According to rev-vdW-DF2, Pb2AlTaO6 (P4/mmm) has a cell volume per atom of 12.4 Å³ per atom. According to PBEsol, LiAlSn2O6 (R3) (+2.4% biaxial strain in the (0001) plane) has a cell volume per atom of 11.0 Å³ per atom. According to rVV10, GeBiSb3S7 (P3m1) has a cell volume per atom of 24.8 Å³ per atom. At the PET-OMAD-S (machine-learned potential) level, Ti2CdPb (Pmmm) (-0.75% biaxial strain in the (001) plane) shows a cell volume per atom of 18.8 Å³ per atom.